HSE03 predicts that MgTaRuAu in F-43m (using the MgTaRuIr cell parameters) has an electronic DOS in a window of about ±0.2 eV centered on the Fermi energy of 0.554 states/eV per atom and a mean Fermi velocity ⟨vF⟩ of 4.909 10⁵ m/s.